Calculated properties

According to HSE06, InAg2Sr2(101) (No. 127) (thickness t = 9.4 Å) has a density of states within about 0.2 eV of the Fermi level of 0.521 states/eV per atom.